Mg2Ir5AlP2 (space group P4/mbm) | DFT (r2SCAN) | electric field gradient V_zz at Mg: 0.84 ×10²¹ V/m² | η_Q(Mg): 0.50 | Mg quadrupolar coupling magnitude: 4.05 MHz | frequency of the uppermost Mg NQR line: 1.16 MHz | electric field gradient V_zz at Al: 0.00 ×10²¹ V/m² | electric field gradient V_zz at P: -2.51 ×10²¹ V/m²